DFT results

Q: What does optB88-vdW//rev-vdW-DF2 give for the elementary step HCHO* → CH2* + O* on the Al/Cu-terminated θ-CuAl2(101) surface (remark: the same calculation in rev-vdW-DF2 missed its lab check)?
A: The forward activation barrier from the adsorbed reactant is 0.53 eV and the apparent activation energy relative to the gas-phase reactant is -1.16 eV.